First-principles data

Q: What does GGA-PBEsol give for BaMgF4 (Cmcm, #63) (under uniaxial strain of +3% in the [010] direction, other dimensions fixed)?
A: The ΔE vs. the undeformed cell is 1.923 meV per atom and the uniaxial stress (tension positive) is 1.836 GPa.

Q: What does GGA-PBEsol give for Mg2TiSiN4 (Pmn21, #31) (+0.5% biaxial strain parallel to (001))?
A: The ΔE vs. the undeformed cell is 0.442 meV per atom and the average in-plane stress (σxx + σyy)/2 (tensile > 0) is 1.330 GPa.

Task: estimate the PET-MAD-S 1.6 (machine-learned potential) result for HfZr2Ag (P4/mmm) (-1% biaxial strain in the (110) plane).
Answer: ΔE vs. the undeformed cell 1.472 meV per atom and average in-plane stress (σxx + σyy)/2 (tensile > 0) -1.055 GPa

Task: estimate the PET-OMat-S (machine-learned potential) result for WPO4F (C2/c) (+2% biaxial strain in the (001) plane, other dimensions held).
Answer: ΔE vs. the undeformed cell 6.092 meV per atom and average in-plane stress (σxx + σyy)/2 (tensile > 0) 3.481 GPa

Q: What does N12 give for Li4UO5 (I4/m, #87) (+0.75% biaxial strain parallel to (001))?
A: The ΔE vs. the undeformed cell is 0.258 meV per atom and the average in-plane stress (σxx + σyy)/2 (tensile > 0) is 1.136 GPa.

Q: What does EAM (force field) give for Ta2W3 (R-3m, #166) (-4.5% [0001] uniaxial strain)?
A: The ΔE vs. the undeformed cell is 40.38 meV per atom and the uniaxial stress (tension positive) is -18.41 GPa.

Q: What does Stillinger-Weber (force field) give for ZnCdHg3S2Te3 (Pm, #6) (+1% equibiaxial strain in (001), other strain components zero)?
A: The ΔE vs. the undeformed cell is 2.019 meV per atom and the average in-plane stress (σxx + σyy)/2 (tensile > 0) is 1.111 GPa.

Q: What does rev-vdW-DF2 give for ScSiSe3 (R-3, #148) (+3% biaxial strain parallel to (0001))?
A: The ΔE vs. the undeformed cell is 14.69 meV per atom and the average in-plane stress (σxx + σyy)/2 (tensile > 0) is 3.194 GPa.

Task: estimate the AM05 result for cubic SrSnO3 (Pm-3m, #221) (-1.5% biaxial strain parallel to (111)).
Answer: ΔE vs. the undeformed cell 5.939 meV per atom and average in-plane stress (σxx + σyy)/2 (tensile > 0) -4.524 GPa

Q: What does GGA-PBEsol give for Li2AgAsSeS3 (Cm, #8) (+1.2% biaxial strain parallel to (100))?
A: The ΔE vs. the undeformed cell is 1.128 meV per atom and the average in-plane stress (σxx + σyy)/2 (tensile > 0) is 0.786 GPa.

Task: estimate the PET-MAD-S 1.6 (machine-learned potential) result for Ca3Ag2Ga (P4/mmm, #123) (+2% equibiaxial strain in (100), other strain components zero).
Answer: ΔE vs. the undeformed cell 5.653 meV per atom and average in-plane stress (σxx + σyy)/2 (tensile > 0) 1.798 GPa

Task: estimate the PET-OMat-S (machine-learned potential) result for YTiF6 (Fm-3m, #225) (-1% biaxial strain parallel to (110)).
Answer: ΔE vs. the undeformed cell 1.520 meV per atom and average in-plane stress (σxx + σyy)/2 (tensile > 0) -1.349 GPa

Q: What does PET-OMat-S (machine-learned potential) give for CuGeSiP3 (Cm, #8) (-2.25% equibiaxial strain in (100), other strain components zero)?
A: The ΔE vs. the undeformed cell is 12.63 meV per atom and the average in-plane stress (σxx + σyy)/2 (tensile > 0) is -4.959 GPa.

Q: What does MACE-MPA-0 (machine-learned potential) give for Mg3Nb6O11 (P-3m1, #164) (-1.5% biaxial strain parallel to (0001))?
A: The ΔE vs. the undeformed cell is 4.755 meV per atom and the average in-plane stress (σxx + σyy)/2 (tensile > 0) is -4.264 GPa.

Q: What does GFN1-xTB (tight binding) give for Ag7Al (Fmmm, #69) (applied [010]–[100] shear of +4.5%)?
A: The ΔE vs. the undeformed cell is 3.971 meV per atom and the shear stress τ is 1.454 GPa.

Task: estimate the r2SCAN meta-GGA result for Ba2La2O5 (P21/c, #14) (-0.75% biaxial strain parallel to (001)).
Answer: ΔE vs. the undeformed cell 1.038 meV per atom and average in-plane stress (σxx + σyy)/2 (tensile > 0) -1.075 GPa

Q: What does PET-OMat-S (machine-learned potential) give for Sr2MgNbO6 (C2/m, #12) (+3% biaxial strain parallel to (001))?
A: The ΔE vs. the undeformed cell is 14.57 meV per atom and the average in-plane stress (σxx + σyy)/2 (tensile > 0) is 5.698 GPa.

Task: estimate the vdW-DF-C09 result for chalcopyrite-type ZnSnSb2 (+1.5% [100] uniaxial strain).
Answer: ΔE vs. the undeformed cell 0.832 meV per atom and uniaxial stress (tension positive) 0.564 GPa

Q: What does r2SCAN meta-GGA give for La4N2O3 (C2/m, #12) (+1.6% biaxial strain parallel to (001))?
A: The ΔE vs. the undeformed cell is 3.969 meV per atom and the average in-plane stress (σxx + σyy)/2 (tensile > 0) is 2.166 GPa.

Q: What does r2SCAN meta-GGA give for In3Al2As2Sb3 (Cm) (+2% biaxial strain in the (001) plane, other dimensions held)?
A: The ΔE vs. the undeformed cell is 8.945 meV per atom and the average in-plane stress (σxx + σyy)/2 (tensile > 0) is 2.298 GPa.

Q: What does GGA-PBEsol give for Fe2Si (P-3m1, #164) (+1.6% [0001] uniaxial strain)?
A: The ΔE vs. the undeformed cell is 3.181 meV per atom and the uniaxial stress (tension positive) is 5.971 GPa.

Q: What does SevenNet-l3i5 (machine-learned potential) give for NaBaVF6 (P312, #149) (-0.5% biaxial strain parallel to (0001))?
A: The ΔE vs. the undeformed cell is 0.150 meV per atom and the average in-plane stress (σxx + σyy)/2 (tensile > 0) is -0.273 GPa.

Task: estimate the PET-MAD-S 1.6 (machine-learned potential) result for NiRuCu3 (Imm2) (+3.38% shear strain between [010] and [100]).
Answer: ΔE vs. the undeformed cell 4.776 meV per atom and shear stress τ 3.900 GPa

Q: What does rev-vdW-DF2 give for GeAsSe (Pnna, #52) (+1.5% biaxial strain parallel to (001))?
A: The ΔE vs. the undeformed cell is 2.680 meV per atom and the average in-plane stress (σxx + σyy)/2 (tensile > 0) is 1.139 GPa.